| Compound | Space group | System | Functional | Remark | Result |
|---|---|---|---|---|---|
| AlGa4Sb5(100) | I-4 | film thickness 19.4 Å | DFT (PBEsol) | - | mean nearest-neighbor separation 2.660 angstrom; height difference between the highest and lowest nuclei in the film 18.25 angstrom; minimum interatomic distance 2.622 angstrom |
| Sn3Ag8(100) | C2/m | film thickness 13.6 Å | PET-MAD-S 1.6 (machine-learned potential) | - | E_surf 0.87 J m-2 |
| Ag5Lu | C2/m | - | DFT (PBEsol) | - | ΔE_f -0.14 eV atom⁻¹ |
| Ta4N5 | I4/m | As substituting for N (4-fold site), 1 in 20 | DFT (PBEsol) | - | N(E) within ~0.4 eV of E_F 0.277 states/eV per atom |
| ZnLiPO4 | I-4 | substitutional Sn on the P site, on 1 of 5 sublattice sites | DFT (PBEsol) | - | energy of substitution 6.96 eV |
| Fe7Pt | Im-3m | neutral N interstitial, 32-atom cell, Pt-rich | r2SCAN+rVV10 | doubtful: it includes the strain energy of another functional's geometry | defect formation energy 0.31 eV |
| Pb4S2SeTe | P-1 | neutral Pb vacancy (next to 3 S and 3 Se), 32-atom cell | r2SCAN meta-GGA | - | average nearest-neighbor outward relaxation at the defect site 0.132 angstrom; maximum change in position of a host atom 0.228 angstrom |
| ZrRhCuIn | F-43m | (110) surface, 6.8 Å film | r2SCAN meta-GGA | - | E_surf 1.53 J m-2 |
| AlCo2Mn(110) | Fm-3m | film thickness 9.9 Å | r2SCAN meta-GGA | - | work function Φ 4.74 eV |
| NiPtIr2La6 | R3 | neutral Ir vacancy (next to 6 La and 1 Ni), cell size N_atoms = 30 | r2SCAN meta-GGA | - | average nearest-neighbor outward relaxation at the defect site 0.091 angstrom; maximum change in position of a host atom 0.137 angstrom |
| Ti4Ba3O9 | R-3m | neutral Ba vacancy (9-fold site), relative to the pure elements, supercell of 32 atoms | MACE-MPA-0 (machine-learned potential) | - | defect formation energy 1.22 eV |
| AgY5 | P4/mmm | substitutional Ta on the Y site (site 1 of 3), on 1 of 20 sublattice sites | HSE06 hybrid DFT | doubtful | energy of substitution 1.21 eV |
| Zn6AuPt2(001) | C2/m | film thickness 15.7 Å | BEEF-vdW | - | N(E) within ~0.2 eV of E_F 0.236 states/eV per atom |
| Au9PdPt2 | P4/mmm | substitutional Zn on the Au site (site 2 of 4), on 1 of 18 sublattice sites | BEEF-vdW | doubtful: it includes the strain energy of another functional's geometry | energy of substitution -1.01 eV |
| MgLuNO | P4/mmm | - | r2SCAN meta-GGA | - | shear modulus (VRH average) 134.2 GPa; Young's modulus E in the Hill approximation 319.1 GPa; elastic modulus C11 336.8 GPa; elastic modulus C12 60.52 GPa; elastic modulus C13 92.69 GPa; elastic modulus C33 378.1 GPa |
| AlBa2 | P-62m | - | r2SCAN meta-GGA | - | atomic volume 43.8 Å^3/atom |